Computed values

α-cristobalite SiO2(101) with 4.9 single silanols per nm², reaction O-AlMe(OiPr)* + N2O → O-Al(OMe)(OiPr)* + N2 (oxidant's insertion; following O-H* + AlMe2(OiPr) → O-AlMe(OiPr)* + CH4; the grafted Al is bonded to one O and one OH of the surface), 1.63 nm² cell
functional: r2SCAN+rVV10
new Al-O bond length in the product: 1.70 angstrom
new C-O bond length in the product: 1.41 angstrom